Q: What does r²SCAN+rVV10 give for a single S adatom on monolayer WSe2?
A: The shortest distance to an Se atom at the most stable adsorption site is 2.09 angstrom, the adsorption height at the most stable site, measured from the clean surface's topmost atom is 1.98 angstrom, the Bader charge at the lowest-energy site is -0.39 e and the abs(μ_spin) on the adatom (Hirshfeld, lowest site) is 0.00 Bohr magnetons.